DFT (PBEsol) predicts that the (010) surface of MoRuNi [P21/m] (8.4 Å film) has a surface energy γ of 2.78 J/m^2.

HSE06 hybrid DFT gives cubic CdMn₄Ta [F4̄3m] a theoretical energy band gap of 0.00 eV.

DFT (PBEsol) gives a monoclinic CaGePt(001) slab [P2₁/c] (7.0 Å film) an electronic DOS in a window of about ±0.2 eV centered on the Fermi energy of 0.733 states/eV per atom.

r2SCAN meta-GGA gives a neutral vacant platinum site (Va_Pt) (site 3 of 4) in tetragonal NiPt₉Ta₂ [P4/mmm] (24-atom cell) a mean outward relaxation of the nearest neighbours around the defect of -0.042 Å and a maximum host-atom displacement of 0.076 Å.

DFT (PBEsol) gives an indium-for-thallium substitution (In_Tl) in trigonal F₆Tl₂Zr [P3̄m1] (1 in 6) a theoretical largest energy gap near the Fermi level of 3.687 eV and a theoretical energy gap between occupied and unoccupied states of 3.687 eV.

r2SCAN+SOC gives an orthorhombic As₃CuGe₂(010) slab [Imm2] (11.8 Å film) an electronic DOS in a window of about ±0.2 eV centered on the Fermi energy of 0.172 states/eV per atom.

r2SCAN meta-GGA gives an orthorhombic Fr₂S₂Te(110) slab [Cmc2₁] (19.2 Å film) an EA of 1.98 eV.

PBEsol+D3(BJ) gives ZnCd3Hg2S4Se2 [P1] (remark: doubtful: it includes the strain energy of another functional's geometry) a heat of formation of -0.47 eV atom⁻¹.

DFT (PBEsol) predicts that tetragonal Au₃Cu₃Y₈Zn₂ [I4/mmm] has a heat of formation of -0.50 eV atom⁻¹.

r2SCAN meta-GGA gives a (101) film of Ga₁₀La₂Pd (about 13 Å thick (on the ordered crystal's own axes), with Ge for the outermost Ga) a work function Φ of 4.18 eV.

N12 gives a neutral O vacancy in LiBaOH [P4/nmm] (32-atom cell) a net spin magnetization integrated over the cell of 0.000 μ_B and a highest spin moment of any atom of 0.000 μ_B.

MACE-MPA-0 (machine-learned potential) predicts that Ca6SeTe5 [C2/m] has a lowest zone-center optical phonon frequency (negative if imaginary) of 66.80 1/cm.

HSE06 hybrid DFT gives tetragonal Co₂CuNiP₂ [P4̄m2] an electronic DOS in a window of about ±0.4 eV centered on the Fermi energy of 0.324 states/eV per atom.

r2SCAN meta-GGA predicts that the (100) surface of Au4InSi [P-1] (8.9 Å film) (remark: doubtful: the cells may differ in a second way, such as a distortion that only some of them made, so their differences needn't come from the stated change) has a work function Φ of 4.77 eV.

AM05 predicts that an oxygen-for-nitrogen substitution (O_N) in triclinic AuBa₈N₂ [P1̄] (1 in 6) has an electronic DOS in a window of about ±0.4 eV centered on the Fermi energy of 0.606 states/eV per atom.

WC gives cubic MoV [Pm3̄m] a theoretical energy band gap of 0.00 eV.

DFT (PBEsol) gives In substituting for Ga (9-fold site) in MnGa5 [I4/mcm] (1 in 20) an electronic DOS in a window of about ±0.4 eV centered on the Fermi energy of 0.593 states/eV per atom, an electron spin polarization in an energy window around E_F of -18.25 %, a net spin magnetization integrated over the cell of 5.861 μ_B and a highest spin moment of any atom of 1.530 μ_B.

r2SCAN+D3(BJ) gives a monoclinic H₂O₅V₂(100) slab [C2/m] (6.0 Å film) a magnetic moment of 0.22 μ_B/atom.

DFT (PBEsol) predicts that a hexagonal cobalt(II) oxide(101̄0) slab [P6₃mc] (14.9 Å film) (remark: not the ground state; doubtful) has a theoretical energy band gap of 0.00 eV.

HSE06 hybrid DFT predicts that a trigonal Ag₇Pd₂(101̄0) slab [P3̄1m] (4.3 Å film) (remark: doubtful: it includes the strain energy of another functional's geometry) has a surface energy γ of 1.06 J/m^2.

HSE12s predicts that the (100) surface of Sr2ZnWO6 [I4/m] (8.3 Å film) has an ionization potential (IP) of 6.66 eV.

PBEsol+D3(BJ)-ATM predicts that tetragonal InPt₂U₂ [P4/mbm] (remark: not the ground state) has an atomic volume of 20.5 A^3/atom.

r2SCAN meta-GGA gives a tetragonal GaMnNiPd(100) slab [I4̄m2] (7.6 Å film) a work function Φ of 4.43 eV.

HSE06 hybrid DFT gives C substituting for N (5-fold site) in Ca2NbN3 [Cmc21] (8.33% C) a theoretical largest energy gap near the Fermi level of 1.691 eV, a theoretical energy gap between occupied and unoccupied states of 1.484 eV, a net spin magnetization integrated over the cell of 1 μ_B and a highest spin moment of any atom of 0.473 μ_B.

HSE06 hybrid DFT gives a silicon-for-nitrogen substitution (Si_N) in tetragonal N₂NaTa [I4̄2d] (1 in 16) (remark: doubtful) a theoretical largest energy gap near the Fermi level of 1.184 eV.

TM gives Zr2Ti4NbN7 [R-3m] an electronic DOS in a window of about ±0.4 eV centered on the Fermi energy of 0.402 states/eV per atom.

HSEsol gives tetragonal Al₂CoCu₂PtTa₂ [P4̄m2] an electronic DOS in a window of about ±0.4 eV centered on the Fermi energy of 0.250 states/eV per atom.

HSE06 hybrid DFT predicts that orthorhombic MgN₅Ti₄ [Immm] has a theoretical energy band gap of 0.00 eV.

r2SCAN+SOC gives neutral interstitial hydrogen (Hᵢ) in tetragonal C₂Hf₄N₃Nb [I4mm] (50-atom cell) an electronic DOS in a window of about ±0.4 eV centered on the Fermi energy of 0.276 states/eV per atom.

SCAN+rVV10 predicts that rhombohedral ordered ZnSe₀.₆Te₀.₄ [R3m] (remark: doubtful: it includes the strain energy of another functional's geometry) has a heat of formation of -0.60 eV atom⁻¹.

r2SCAN meta-GGA gives a neutral vacant silver site (Va_Ag) in trigonal Ag₂Ge₂LaSr [P3̄m1] (24-atom cell) an electronic DOS in a window of about ±0.4 eV centered on the Fermi energy of 0.611 states/eV per atom.

BEEF-vdW predicts that a tetragonal AlRu₃Ta₂(110) slab [P4/mmm] (8.8 Å film) (remark: doubtful) has an electronic DOS in a window of about ±0.2 eV centered on the Fermi energy of 0.490 states/eV per atom.